Calculated properties

compound & symmetry & case & method & result \\
\hline
orthorhombic Fe5Al3 & Cmmm, no. 65 & uniaxial [001] strain of +0.75% & MEAM (force field) & average volume per atom 12.3 Å3/atom \\
monoclinic LaMoN3 & P2_1/m, no. 11 & (001) plane strained biaxially by -2% & DFT (r2SCAN) & E(ε) − E(0) 7.914 meV/atom; average in-plane stress (tensile positive) -3.541 GPa \\
tetragonal Ti2Rh & I4/mmm, no. 139 & uniaxial [001] strain of -1.5% & DFT (LDA) & mean density of states in a window of roughly ±0.2 eV centred on EF 0.520 states/eV per atom; Fermi velocity averaged over the Fermi surface 3.862 10⁵ m/s \\
monoclinic GaBr2I & C2/m, no. 12 & - & MACE-MPA-0+D3(BJ) (machine-learned potential) & wavenumber of the lowest-lying optical phonon at the Brillouin zone centre (negative if imaginary) 47.56 1/cm \\